Simulation summary

fluorinated monoclinic HfO$_2$(001) surface with 7.6 bridging F atoms per nm², O atom (bonded to C) of intact adsorbed CO2, coverage 0.95 per nm²
functional: HSE06 ΔSCF on r2SCAN+rVV10 geometries
remark: its lab check passed, but had no case like this; one of several forms of this termination; the surface is metastable, as it has a lower form; less sure, as electrons probably drifted into a level that the hole pulls down
BE(O 1s) relative to E$_{vac}$ of the surface prior to adsorption (single-line experimental calibration): 541.10 eV
ΔE$_B$(O 1s) relative to the substrate line: 4.62 eV

α-cristobalite SiO$_2$(101) surface with 4.9 single silanol groups per nm², O atom (in C9H17N2O3Zr; bonded to H and O; donating an H bond to O) of the adsorbed product of the step O-Zr(C5H5)(NMe2)2* + O3 → O-Zr(C5H5)(NMe2)(NMeCH2-OOOH)* (earlier: ZrCp(NMe2)3 binds at O-H and loses NMe2 as HNMe2), coverage 0.61 per nm²
functional: HSE06 ΔSCF on r2SCAN+rVV10 geometries
remark: its lab check passed, but had no case like this; the product may have lower forms; less sure, as electrons probably drifted into a level that the hole pulls down
BE(O 1s) relative to E$_{vac}$ of the surface prior to adsorption (single-line experimental calibration): 539.20 eV
ΔE$_B$(O 1s) relative to the substrate line: 1.25 eV